First-principles data

Task: estimate the DFT-PBEsol result for Mn3Co2Ni7 (space group P2/m) (+0.8% biaxial strain in the (001) plane).
Answer: a 4.992 Å, lattice constant b 3.494 Å, unit-cell parameter c 7.752 Å, mass per unit volume 8.931 g/cc, average distance from each atom to its closest neighbor 2.455 Å and shortest Mn nearest-neighbour distance 2.449 Å